cubic ScAl [Pm-3m], free-standing (110) slab, 2.39 nm thick,, 10-atomic-layer-thick film
functional: PBEsol on rescaled r2SCAN geometries
remark: not checked against measurements
E − E_bulk per atom at 0 K: 0.143 eV atom⁻¹
energy relative to bulk, normalised to the nominal surface area (T = 0 K): 1.45 J/m^2

dried a-SiO2 slab with a free OH coverage of 1.4 nm⁻² and strained Si exposed at the surface, surface Si atom (bonded to 4 O, and to Cl of the adsorbate; 1.4 Å below the adsorbate-free surface's top heavy atom) beside intact adsorbed HfCp2Cl2, adsorbed at a surface density of 0.69 × 10¹⁴ per cm²
functional: r2SCAN+rVV10
remark: one small patch, and a learned potential made the glass; the surface is metastable, as it has a lower form
distance from Si to its nearest bonded O neighbour: 1.66 Å
d_max(Si–O): 1.92 Å
Si–Cl(ads) bond length: 2.21 Å

β-Ga2O3 [C2/m], Ti on Ga's site next to a vacancy of Ga, charge +1, spin 1/2, on the Ga site with 4 O at a mean 1.84 Å and the Ga site with 4 O at a mean 1.84 Å, about C2 symmetry, nucleus: O with 2 Ga at 1.98 to 1.99 Å, with the most spin, mean of 2 alike
functional: HSE
remark: the ground state is unsure; may be spin-contaminated
oxygen-17 hyperfine interaction tensor eigenvalue closest to zero: 90.4 MHz
principal component of A(¹⁷O) with the second-largest magnitude: 93.2 MHz
¹⁷O principal hyperfine coupling constant (largest in magnitude): -316 MHz
core spin-polarisation contribution to A_iso(¹⁷O): 116 MHz

loss of one H atom from adsorbed HCOOH to the Pt(111) surface, leaving COOH* and H*
functional: r2SCAN+rVV10//rev-vdW-DF2
remark: the same calculation in rev-vdW-DF2 missed its lab check
activation barrier relative to the adsorbed reactant: 0.68 eV
E_TS − E(gas-phase reactant): -0.14 eV

single bismuth adatom at the B-type step edge, with its triangular microfacet, on titanium (0001)
functional: GGA-PBEsol
d(Ti)_min at the bottom of the step: 2.88 Å
absolute Hirshfeld spin moment at the foot of the step: 0.00 Bohr magnetons

bare Al(111), O atom (bonded to 3 Al of the surface) of reacted H2O2 (split into H2O (on Al) and O (on Al)), coverage 0.91 per nm²
functional: r2SCAN on r2SCAN+rVV10 geometries
remark: other products may be lower
ground-state Bader charge of O: -1.77 e
atoms-in-molecules (AIM) charge on O with the core vacancy present and its charge counted: -1.08 e
increase in the adsorbate's Bader electron population with the core hole (an overestimate of the charge transfer): 0.32

monoclinic ZrO2 [P21/c], Cl on O's site next to Ge on Zr's site, charge 0, spin 1/2, on the O site with 3 Zr at a mean 2.09 Å, about C1 symmetry, nucleus: O with 1 Ge at 1.99 Å and 2 Zr at 2.09 Å, 1.99 Å from the atom with the most spin
functional: PBEsol on HSE06 geometries
remark: this charge is never the stable one
isotropic part of the ¹⁷O hyperfine tensor: -17.0 MHz
anisotropic ¹⁷O hyperfine coupling constant b (A∥ = a + 2b): -7.74 MHz
nuclear quadrupole coupling constant of ¹⁷O: -2.66 MHz
integrated spin magnetization in the atom's Voronoi volume: 0.053 electrons

clean α-Al2O3(0001) surface, reaction BCl3 → BCl2* + Cl* (dissociative adsorption), surface supercell of 1.37 nm²
functional: transition-state theory on rev-vdW-DF2//r2SCAN+rVV10
remark: r2SCAN+rVV10 missed its lab check on barriers
base-10 logarithm of the rate constant (s⁻¹) at 100 °C, with the adsorbed state as the initial state: 11.9

the reaction HCOOH* → HCOO* + H* on Ru(0001) precovered with 0.6 cymene per nm², 1.59 nm² cell, cymene: p-cymene
functional: harmonic transition-state theory on optB88-vdW//rev-vdW-DF2
remark: the same calculation in rev-vdW-DF2 missed its lab check on clean surfaces' barriers
log10 of the forward rate coefficient in s⁻¹ at 200 °C: 12.2
log10 of the forward rate coefficient in s⁻¹ at 300 °C: 12.4
log10 of the forward rate coefficient in s⁻¹ at 400 °C: 12.5
common logarithm of the rate constant of the back reaction in s⁻¹ per site, at 300 °C and unit coverages: 2.5

CHCHCC adsorbed on Si/Ti-terminated Ti5Si3(0001)
functional: optB88-vdW//rev-vdW-DF2
remark: the same calculation in rev-vdW-DF2 missed its lab check; the program warned about an electronic state
formation energy w.r.t. CH4(g) + H2(g): 3.73 eV

thermal ALD of CoAl on Al/Co-terminated CoAl(110) from Co(EtCp)2, then Al(CH3)2Cl, then H2, doses: 10 Pa for 2 s then 100 Pa for 10 s then 100 Pa for 10 s, with 5 s purges
functional: a mean-field microkinetic model on rev-vdW-DF2 (worse than guessing on published processes)
remark: this model missed its lab check; the model has no sink for the precursor's carbon, so any that stays limits growth; no growth of CoAl, with solid C favoured; that may be false, as this functional puts deposition too far uphill
net number of Al atoms deposited per unit area per cycle at 400 °C: 0.091 atoms/nm²
net number of Co atoms deposited per unit area per cycle at 400 °C: 0.067 atoms/nm²

4H-silicon carbide, complex of substitutional magnesium on the silicon site and a silicon-on-carbon antisite, on the quasi-cubic site of C and the quasi-cubic site of Si, net spin 0 μB at charge 0 and 1 μB at charge -1
functional: HSE
remark: such energies were too low in their lab check
vertical photoluminescence energy for electron capture at charge 0: 1.29 eV
vertical defect-to-conduction-band transition energy, initial charge -1: 2.01 eV
vertical emission energy for radiative hole capture at charge state -1: 1.13 eV
optical ionization energy (vertical) for hole detrapping from charge 0: 1.85 eV

BH2 adsorbed on a (111) iridium surface already carrying 3.1 acetylacetonate groups per square nanometer, 1.61 nm² cell, acac: acetylacetonate
functional: rev-vdW-DF2
remark: this method missed its lab check on clean surfaces; the layer rearranges into a lower form than its reference; an adsorbed state may be short-lived; the layer has a lower arrangement that the search missed; the search may have missed a lower arrangement of the layer; the clean surface's cell may differ in width
ΔΔE_ads vs. clean surface (positive = weaker binding): 0.48 eV

reaction Ni(CH2CHCH2)(Cp)* → Ni(CH2CHCH)(Cp)* + H* on Ni/Si-terminated NiSi(010) (axes b < a < c)
functional: RPBE//rev-vdW-DF2
remark: this method puts whole depositions too far uphill; an adsorbate's ring lies on the surface, and has nearly left its metal
ΔE of reaction with adsorbates at infinite separation: -0.58 eV

amorphous Ga-Zn-O with Ga:Zn = 5:1, O atom (bonded to 3 Ga at 1.84 to 1.94 Å), non-defective cell, melt-quench realization 6
functional: HSE06 on r2SCAN geometries
remark: such values missed their lab check; a learned potential made the glass
nuclear quadrupole coupling constant C_Q of ¹⁷O: 6.10 MHz

pristine Mo(110), band of the bend of CH bonded to two C and two Mo (mixed with the C-C stretch of CH bonded to two C and Mo; the highest in wavenumber of 7 such; one mode per cell) at the reacting site before the step C5H5* → C5H4* + H* (earlier: Cp is adsorbed alone), simulation cell of 1.1 nm²
functional: rev-vdW-DF2
remark: such values missed their lab check in r2SCAN+rVV10
band position (harmonic approximation): 1319 cm⁻¹

W(110)–amorphous HfO2–W(110) junction with O added at an areal density of 6.2 nm⁻², Hf atom (bonded to 7 O at 2.04 to 2.50 Å; bonded to the added O; 3.2 Å into the amorphous HfO2 from the electrode's outer plane) at interstitial O (1.4 Å outside the electrode's outer plane) in a stack
functional: LAK ΔSCF on r2SCAN geometries
remark: atoms' shifts narrowly missed their lab check; one small model of the interface; the stack has a lower, rebuilt form; without the defect, a final state screened by an electron from the metal, up to 1 eV under the poorly screened one; a final state screened by an electron from the metal, up to 1 eV under the poorly screened one; the frozen core made Hf's shifts 21% too large in test molecules
Hf 4f core-level shift relative to the same atom in the defect-free structure: 0.32 eV

pristine (11-20) facet of GaN, reaction C3H8(g) → CH(CH3)2* + H* (dissociative adsorption; CH(CH3)2 goes to the Ga atom and H to the N atom) at two bonded surface atoms (bare Ga and bare N), simulation cell of area 1.14 nm²
functional: RPBE//r2SCAN+rVV10
remark: not checked against measurements
adsorption energy prior to reaction (negative values indicate binding): 0.26 eV
E_rxn of the product vs. separated reactants: 0.04 eV

single Na adatom on a WS2 monolayer
functional: rev-vdW-DF2
remark: the same calculation in r2SCAN+rVV10 missed its lab check on metal adatoms
adatom binding energy relative to the free atom (negative = bound): -0.869 eV

near-interfacial oxygen vacancy in the Al2O3/GaN(0001) system, interface 2 between GaN (N face, (000-1)) and amorphous Al2O3, 1.1 Å into the Al2O3
functional: r²SCAN
remark: one site in one model; shallow levels aren't counted; a nearby site is lower; a lower state of another sort isn't counted; the defect moves or rebonds away from this site; a lower structure may be missing
most stable defect charge state with the Fermi energy at the valence-band maximum of GaN: 2 e
stable charge state at the CBM of GaN: 0.00 e

bare W(110) surface, C atom (in C5H7O2; bonded to H and 2 C, and to W of the surface) of the adsorbed product of the step Cu(acac)2 → Cu(acac)* + acac*, adsorbed at a surface density of 0.88 × 10¹⁴ per cm²
functional: RPBE ΔSCF on r2SCAN+rVV10 geometries
remark: its lab check passed, but had no case like this; the product may have lower forms
E_B(C 1s) (E_F = 0, calibrated to one experimental line): 284.19 eV

AlN (wurtzite), Ca content 8.33% and Zr content 8.33% of cation sites, ε = -3% (biaxial), (0001) film, Al40Ca4Zr4N48 SQS supercell, collective wurtzite-to-wurtzite inversion via the layered-hexagonal geometry
functional: GGA-PBEsol
remark: the same calculation in r2SCAN+rVV10 missed its lab check; real films switch at far lower fields
intrinsic coercive field from max. dE/dP along the path, forward switching: 44.1 MV/cm
E_c (intrinsic, max. path slope, backward): 41.3 MV/cm

single indium adatom on the silicon (100)-(2×1) surface with one chlorine atom bonded to every dimer atom
functional: r2SCAN+rVV10
remark: this method missed its lab check on metal adatoms; may depend on the cell and k-mesh
adatom binding energy relative to the free atom (negative = bound): -1.721 eV

monolayer MoS2, with one top S in 16 missing, reaction ZnEt2 → ZnEt* + Et* (dissociative adsorption), 1.40 nm² cell
functional: HSE06-D3(BJ)//r2SCAN+rVV10
remark: not checked against measurements
adsorption energy prior to reaction, negative for binding: -0.83 eV
E(product, best site found) − E(separated reactants): -0.25 eV